Calculated properties

formula  space group  system  functional  remark  result
Sc3BN4  Imm2  -  HSE  -  calculated minimum direct energy gap 2.866 eV
triclinic titanium vanadium manganese sulfide TiVMn<sub>2</sub>S<sub>8</sub>  P-1  P-1 chemical order, 33% hetero-pairs  rVV10  doubtful  magnetization M 0.4 μB/atom
trigonal magnesium cadmium mercury telluride MgCdHg<sub>2</sub>Te<sub>4</sub>  P3m1  -  GGA-PBEsol  -  cell volume per atom 34 Å³/atom
rhombohedral silver indium antimonide Ag<sub>8</sub>In<sub>3</sub>Sb  R3m  -  r²SCAN  -  cell volume per atom 20 Å³/atom
monoclinic C<sub>6</sub>H<sub>6</sub>Se<sub>4</sub>  P2<sub>1</sub>  pressure: 1.5 GPa  rVV10  doubtful  hole conductivity effective mass (directional harmonic mean) 1.331 mₑ
orthorhombic Hf-Fe-Co compound Hf<sub>2</sub>FeCo<sub>2</sub>  Immm  -  SevenNet-l3i5 (machine-learned potential)  -  enthalpy of formation -0.4 eV atom⁻¹
cubic spinel ZnGa<sub>2</sub>O<sub>4</sub>  -  ε<sub>biax</sub> = +0.5% in the (001) plane  GFN1-xTB (tight binding)  -  E<sub>strain</sub> 0.181 meV per atom; average in-plane stress (σ<sub>xx</sub> + σ<sub>yy</sub>)/2 (tensile > 0) 0.492 GPa
YHfZr6Cu4  I4mm  -  LDA  doubtful: it includes the strain energy of another functional's geometry  enthalpy of formation -0.1 eV atom⁻¹
rhombohedral TiSHBr  R3m  -  rVV10  -  Im(ñ) at 193 nm 1.381
tetragonal iridium tin boride Ir<sub>2</sub>SnB<sub>2</sub>  I4/mmm  -  r²SCAN  -  density of states within about 0.2 eV of the Fermi energy 0.288 states/eV per atom
tetragonal W-Mo-Co compound WMoCo<sub>2</sub>  P4/mmm  -  SevenNet-l3i5 (machine-learned potential)  -  VRH shear modulus G 71.63 GPa; Young's modulus (Voigt–Reuss–Hill average) 198.3 GPa; C<sub>11</sub> 393.1 GPa; C<sub>12</sub> 191.1 GPa; C<sub>13</sub> 252.1 GPa; C<sub>33</sub> 410.8 GPa
trigonal TiNb<sub>3</sub>CN<sub>3</sub>  P3m1  uniaxial strain ε = -2.4% along [11-20]  GGA-PBEsol  -  cell volume per atom 10 Å³/atom
orthorhombic manganese carbide Mn<sub>3</sub>C<sub>4</sub>  Immm  at the lattice parameters of Mn<sub>3</sub>B<sub>4</sub>  GGA-PBEsol  -  magnetization M 0.4 μB/atom
orthorhombic Ba<sub>2</sub>SrY<sub>3</sub>Ag<sub>3</sub>Sn<sub>3</sub>  Imm2  -  OFR2  -  density of states within about 0.4 eV of the Fermi energy 0.568 states/eV per atom
monoclinic C<sub>12</sub>Cl<sub>8</sub>N<sub>4</sub>O<sub>2</sub>  C2/m  -  rVV10  -  lowest zone-center optical phonon frequency (negative if imaginary) -93.04 cm-1
tetragonal Ta-Ti-Al-Mo compound TaTiAlMo<sub>5</sub>  I4mm  -  PET-OMat-S (machine-learned potential)  -  enthalpy of formation -0.1 eV atom⁻¹